{"compound": "InP (space group F-43m) doped with 6.1×10²⁰ cm⁻³ Se occupying 3.12% of the P sublattice", "system": "r2SCAN+rVV10 cell dimensions of the dopant-free crystal, periodic dopants in the neutral charge state, local point group -43m", "method": "DFT (r2SCAN)", "remark": "not checked against measurements", "mean nearest-neighbor distance of Se [Å]": 2.707, "displacement of Se from the lattice site [Å]": 0.00, "mean nearest-neighbor distance of the replaced atom in the undoped host [Å]": 2.549}
{"compound": "hexagonal ZnO (P63mc) with Se substituting for 6.25% of the O atoms (2.6×10²¹ cm⁻³)", "system": "regular array of uncharged dopant atoms, r2SCAN-optimized cell of the undoped host, site point group 3m", "method": "DFT (r2SCAN)", "remark": "not checked against measurements", "mean nearest-neighbor distance of Se [Å]": 2.281, "shortest nearest-neighbor distance of Se [Å]": 2.267, "longest nearest-neighbor distance of Se [Å]": 2.324, "displacement of Se from the lattice site [Å]": 0.15, "mean nearest-neighbor distance of the replaced atom in the undoped host [Å]": 1.973}